Calculated properties

[rev-vdW-DF2//r2SCAN+rVV10] bare ruthenium(0001), reaction [C5H6O2]H* + Ta(NMe2)5 → [C5H6O2]Ta(NMe2)4* + HNMe2 (Ta(NMe2)5 = pentakis(dimethylamido)tantalum) at a full inhibitor layer of acetylacetone (enol) (bound by Hacac → C5H7O2* + ½ H2; 2.5 per nm²), 1.57 nm² surface unit cell (remark: not checked against measurements; from a constrained structure, not a true saddle): transition-state energy relative to the separated reactants = 0.09 eV, activation energy E_a referenced to the adsorbed state = 0.99 eV
[scalar-relativistic ωB97M-V] free pair of neutral lithium and tungsten atoms, state: lowest found, energy reference: free atoms (remark: not checked against measurements): V(r = 0.125 Å) = 9299.3 eV, V(r = 0.15 Å) = 6631.6 eV, V(r = 0.2 Å) = 3663.6 eV, V(r = 0.25 Å) = 2219.9 eV, V(r = 0.3 Å) = 1447.5 eV, V(r = 0.35 Å) = 990.2 eV